PBEsol (partly with r2SCAN force constants) + T-matrix and Boltzmann transport run on wurtzite GaN [P63mc], B on N's site, charge -1, 1 unpaired electron, no free-carrier scattering, averaged over directions (remark: the same calculation in r2SCAN missed its lab check on dopants that give free carriers; the defect's scattering is probably a little low; leaves out scattering by the defect's spin or reorientation; the change in the bonds probably reaches beyond the atoms calculated; from a small supercell, whose images affect the defect strongly) finished: threshold defect concentration (lowering the lattice thermal conductivity at 300 K by 10%) = 5.9e+18 cm⁻³, threshold defect concentration (lowering the lattice thermal conductivity at 300 K by 50%) = 7.2e+19 cm⁻³
r2SCAN + T-matrix and Boltzmann transport run on 3C-SiC, Au dopant on a C site (Au_C), q = +2, 1 unpaired spin, without phonon-carrier scattering (remark: this method missed its lab check on dopants that give free carriers; the defect's scattering is probably a little low; leaves out scattering by the defect's spin or reorientation; may not be converged in the phonon mesh; rough, as its electronic state depends on the k-points; its structure depends on the supercell's size) finished: threshold defect concentration (lowering the lattice thermal conductivity at 300 K by 10%) = 1.7e+18 cm⁻³, threshold defect concentration (lowering the lattice thermal conductivity at 300 K by 50%) = 2.7e+19 cm⁻³
PBEsol (partly with r2SCAN force constants) + T-matrix and Boltzmann transport run on zincblende GaAs, Ta interstitial defect (Ta_i), +2 charge state with 3 unpaired e⁻, excluding scattering by free carriers (remark: the same calculation in r2SCAN missed its lab check on dopants that give free carriers; the defect's scattering is probably a little low; leaves out scattering by the defect's spin or reorientation) finished: threshold defect concentration (lowering the lattice thermal conductivity at 300 K by 10%) = 7.2e+18 cm⁻³, threshold defect concentration (lowering the lattice thermal conductivity at 300 K by 50%) = 1.1e+20 cm⁻³
r2SCAN + T-matrix and Boltzmann transport run on periclase (MgO), Re dopant on a Mg site (Re_Mg), charge state -1, free-carrier scattering neglected (remark: this method missed its lab check on dopants that give free carriers; the defect's scattering is probably a little low) finished: threshold defect concentration (lowering the lattice thermal conductivity at 300 K by 10%) = 1.1e+19 cm⁻³, threshold defect concentration (lowering the lattice thermal conductivity at 300 K by 50%) = 1.7e+20 cm⁻³
r2SCAN + T-matrix and Boltzmann transport run on rhombohedral ZnInGaO4 [R3m], vanadium dopant on an In site, ordered structure, charge state +2, phonon-carrier scattering neglected, directionally averaged (remark: this method missed its lab check on dopants that give free carriers; the defect's scattering is probably a little low; the change in the bonds probably reaches beyond the atoms calculated; the real, disordered material conducts heat much less well) finished: threshold defect concentration (lowering the lattice thermal conductivity at 300 K by 50%) = 4.8e+20 cm⁻³